Computed values

Q: What does PET-MAD-S 1.6+D3(BJ) (machine-learned potential) give for SnSSe in P2/m?
A: The incompressibility is 37 GPa.